First-principles data

Formula & Symmetry & Case & Functional & Remark & Result \\
\hline
TeCl(SH) → TeCl + SH (gas phase) & - & - & PBE0-D3(BJ)//ωB97X-D3(BJ) & not checked against measurements & D_0 2.28 eV \\
zinc-blende SiGe & F-43m & B on Ge's site next to a vacancy of Si, an ordered alloy, charge 0, spin 1/2, about Cs symmetry, nucleus: Si with 4 Ge at 2.39 to 2.43 Å, 5.95 Å from the atom with the most spin, mean of 2 alike & DD-PBE0 on HSE06 geometries & - & atomic spin population (Voronoi partitioning) 0.031 electrons \\
bare TiN(100) & - & CF3COOH adsorbed, 1.16 nm² cell & transition-state theory on r2SCAN+rVV10 & not checked against measurements & Arrhenius parameter E$_a$ of molecular desorption at 250 °C 1.66 eV; log10(ν$_{des}$ / s⁻¹) for desorption of the intact molecule at 250 °C 18.3; log10(k$_{des}$/s⁻¹) for molecular desorption at 150 °C -1.4; log10(k$_{des}$/s⁻¹) for molecular desorption at 250 °C 2.4; log10(k$_{des}$/s⁻¹) for molecular desorption at 350 °C 4.9; log10(k$_{des}$/s⁻¹) for molecular desorption at 450 °C 6.7 \\
amorphous In-Ga-Zn oxide (In:Ga:Zn = 2:2:1) & - & O atom (bonded to 2 In and 1 Zn; 3.31 Å from the defect) at interstitial H (charge -1; as a hydroxyl; nearest metals Zn at 2.5 Å, In at 2.7 Å, Zn at 2.7 Å, In at 3.0 Å and Ga at 3.1 Å) & r²SCAN & such values missed their lab check; a learned potential made the glass; metals trap two of the electrons, and in HSE06 such forms are almost never as stable as charge +1 & NQCC C_Q for ¹⁷O 5.67 MHz; EFG tensor asymmetry 0.24 \\
tantalum(III) nitride (TaN) & P$\bar{6}$m2, #187 & one He atom captured by the N monovacancy, He next to 2 N and 4 Ta, including the vacancy's formation, He taken from He gas, removed N referred to the pure element & PBEsol on rescaled r2SCAN geometries & not checked against measurements & solution energy without ZPE correction 8.41 eV; solution energy including r2SCAN zero-point energy 8.51 eV \\
Pt$_2$Al$_3$ & P$\bar{3}$m1, #164 & platinum antisite on the aluminum site, Wyckoff multiplicity 2, site symmetry 3m. & RPBE + dilute-defect thermodynamics & not checked against measurements & apparent defect formation energy at 300 °C, stoichiometric composition 2.43 eV; E$_f$^eff (300 °C, 0.2 at.% excess Al) 4.04 eV; E$_f$^eff (300 °C, 0.2 at.% excess Pt) 0.14 eV \\
gas-phase dissociative electron attachment e⁻ + 1-C4F8 → CF2CFCF2⁻ + CF3 & - & parent molecule: octafluoro-1-butene & ωB97M-V//ωB97X-D3(BJ) & not checked against measurements & thermochemical reaction threshold ΔE(0 K) 2.30 eV \\
Sn-substituted HfO$_2$ (monoclinic, P21/c) with a Sn cation fraction of 6.25% & - & film constrained in plane to the (111) net of the polar phase, biaxially strained by 0%, own lowest-energy orientation, alloy modeled by one Hf$_{30}$Sn$_2$O$_{64}$ SQS & r²SCAN & not checked against measurements & mean static relative permittivity at constant strain 25.3; static permittivity normal to the film at fixed strain, with its long axis at about 55° to the film's normal, its twofold axis at about 55° to the film's normal and the normal within its acute angle 20.3; average high-frequency dielectric constant ε$_∞$ 4.51; lowest eigenvalue of the clamped static dielectric tensor 15.1; middle principal static relative permittivity at fixed strain 22.8; highest principal static relative permittivity at constant strain 37.9 \\
substitutional N at the O site in low-density amorphous InGaZnO$_4$ (ρ = 5.24 g/cm³) & - & at an O site with original bond lengths of 1.82 and 1.89 Å (Ga–O) and 2.03 Å (Zn–O), E$_F$ at the CBM, relative to ½N$_2$ and ½O$_2$ & HISS & a learned potential made the glass; not checked against measurements, and a related check on crystals missed; one site in one model & formation energy of the defect in the +1 charge state 6.92 eV; formation energy of the defect in the -1 charge state 3.89 eV \\
CH$_2$C(C)CC on Ru(0001) & - & - & r2SCAN+rVV10//rev-vdW-DF2 & the same calculation in rev-vdW-DF2 missed its lab check & E$_f$ (vs. CH$_4$(g), H$_2$(g)) 6.28 eV \\
Sc in place of Hf at the 180° domain wall on (100) in polar orthorhombic (Pca21) Hf0.5Zr0.5O2 & - & with the tetragonal pattern reversed and the polar layers in register, cations ordered in planes that alternate along c, charge -1, defect at (0, 0, 0) of the non-polar parent's cell, one defect per 51 Å² of wall & r2SCAN+rVV10 & not checked against measurements; uncorrected for its images' field, which can attract the wall & binding energy between defect and domain wall, E$_b$ > 0 for attraction 0.051 eV; energy difference between the two domains (absolute value) 0.004 eV \\
MnP-type NiSi & Pnma & P migration by the vacancy mechanism, path: the lowest for long-range travel, on Si's site, paired with a vacancy of Si & r²SCAN & a rival form or path lies close; not checked against measurements & lowest principal component of the activation elastic dipole tensor, transition state minus the orientation average of the ground state (positive if the crystal expands) 2.2 eV; second-largest eigenvalue of the migration dipole tensor P$_{sad}$ − ⟨P$_{gs}$⟩, ground state averaged over its orientations, positive sign for dilation 6.5 eV; ΔP$_{max}$, largest principal elastic dipole of the transition state after subtracting the orientation-averaged ground-state dipole (positive for dilatation of the crystal) 8.9 eV \\
intermediate of the gas-phase ligand exchange NiCp2 + AlCl3 → NiCpCl + AlCpCl2 & - & triplet spin state, new bonds formed and old bonds not yet broken & PBE0-D3(BJ)//ωB97X-D3(BJ) & not checked against measurements & enthalpy relative to the separated reactants at 298 K -68.6 kJ/mol \\
initially unpassivated iridium (111) surface with hydrogen adsorbed to an areal density of 11.8 atoms/nm² & - & reaction H(g) → H(surface), 0.76 nm² slab cell & RPBE//r2SCAN+rVV10 & r2SCAN+rVV10 missed its lab check & mean reaction energy between zero coverage and this coverage -2.55 eV \\
corundum (aluminum(III) oxide) & - & bromine at the oxygen position, net spin moment: 1 μB for charge +2, 0 μB for charge +1, metastable defect configuration for charge +1 & DD-r2SCAN & one charge is never the lowest (negative U); such barriers missed their lab check, and real ones can be far lower & non-radiative hole-capture barrier by Marcus theory, starting from charge state +1 0.05 eV \\
(100) face of bare copper & - & ordered monolayer of the carboxylic acid C19H38O2 (R-COOH → RCOO* + ½ H2, R = octadecyl), 2-molecule cell, 4.51 molecules/nm² & rev-vdW-DF2 & not checked against measurements & monolayer formation energy per molecule from the uncoated substrate and the vapor (negative values favorable) -2.41 eV; area-normalized reaction energy with respect to the uncoated substrate and the vapor (negative values favorable) -10.9 eV/nm²; Φ$_{bare}$ 4.81 eV \\
reaction Al(CH3CH(CH2)CH3)(CH2CHCH2)* → Al(CH3CH(CH2)CH3)* + CH2CHCH2* on Al/Ir-terminated IrAl(110) & - & - & rev-vdW-DF2 & this method missed its lab check & forward barrier E$_a$,fwd, referenced to the adsorbed reactant 0.28 eV \\
initially unpassivated tungsten (110) surface with oxygen adsorbed to an areal density of 4.7 atoms/nm² & - & reaction 1/2 O2(g) → O(surface), 0.85 nm² slab cell & r2SCAN+rVV10 & this method missed its lab check & mean reaction energy between zero coverage and this coverage -4.53 eV; average reaction energy from 3.5 per nm² to this coverage -4.45 eV \\
wurtzite GaN with Sc on 41.7% of the cation sites & - & (0001) film at +2% biaxial strain, one quasi-random Ga28Sc20N48 cell & DFT-LDA & not checked against measurements & a-axis length 3.369 Å; lattice parameter c 4.967 Å \\
homogeneous gas-phase silylation step WO$_2$Cl$_2$ + SiH$_4$ → WO$_2$(SiH$_3$)Cl + HCl & - & - & PW6B95-D3(BJ)//ωB97X-D3(BJ) & not checked against measurements & H(products) − H(reactants) at 298 K 114.9 kJ/mol \\
one chromium atom on free-standing monolayer 1H-MoS$_2$ with a vacancy of one molybdenum and three of its sulfur neighbours (cut from the upper face) & - & binding site reached from above, in-plane periodic sheet, 77 atoms per cell excluding the adatom & r2SCAN+rVV10 & - & HOMO energy referenced to vacuum at the atom-bearing face -5.83 eV; LUMO level, with the atom-side vacuum level as zero -5.43 eV \\
gas-phase electron-impact dissociative ionization CoOBr$_2$ + e⁻ → CoOBr⁺ (rearranged) + Br + 2e⁻ & - & - & B2GP-PLYP-D3(BJ)//ωB97X-D3(BJ) & not checked against measurements & thermochemical reaction threshold ΔE(0 K) 10.94 eV \\
bare Mo(110) vs. a-Ta$_2$O$_5$ (4.7 OH/nm²) & - & initial uptake of Mo(C6H6)2 with no inhibitor, precursor pressure of 10 Pa & transition-state theory on optB88-vdW//r2SCAN+rVV10 (no better than guessing on published processes) & r2SCAN+rVV10 missed its lab check on sticking probabilities; first steps on ideal surfaces, not a film's selectivity; one patch of a glass that a learned potential made; the limits are for a further step that takes 1 s or no time; the slab has a lower form; this approach missed its lab check on selectivity; uptake on Mo(110) may be too high; uptake on Ta2O5 may be too low & lower bound on log10(r$_{uptake}$ on Mo(110) / r$_{uptake}$ on Ta$_2$O$_5$) at 150 °C 0.0; lower bound on log10(r$_{uptake}$ on Mo(110) / r$_{uptake}$ on Ta$_2$O$_5$) at 250 °C 4.1; lower bound on log10(r$_{uptake}$ on Mo(110) / r$_{uptake}$ on Ta$_2$O$_5$) at 350 °C 4.2; upper estimate of log10 of the uptake rate on Mo(110) relative to Ta$_2$O$_5$ at 150 °C 4.1; upper estimate of log10 of the uptake rate on Mo(110) relative to Ta$_2$O$_5$ at 250 °C 6.4; upper estimate of log10 of the uptake rate on Mo(110) relative to Ta$_2$O$_5$ at 350 °C 8.2 \\
gas-phase ion-pair formation e⁻ + Mo(NtBu)Br → MoBr⁻ + NtBu⁺ (rearranged) + e⁻ & - & - & B2GP-PLYP-D3(BJ)//ωB97X-D3(BJ) & not checked against measurements & thermochemical reaction threshold ΔE(0 K) 9.70 eV \\